First-principles data

We ran ωB97M-V//r2SCAN+rVV10 on the reaction BuSH → SBu* + H* (by S-H scission, opening one of the surface's Si-O bonds; BuSH = butanethiol) on dried a-SiO2 with strained, exposed Si sites and 1.4 free OH/nm² (supercell area of 1.45 nm²) (remark: r2SCAN+rVV10 missed its lab check on barriers; one patch of a glass that a learned potential made; the slab has a lower form) and found that its activation energy from the adsorbed state is 0.63 eV and its TS energy relative to separated reactants is -0.54 eV.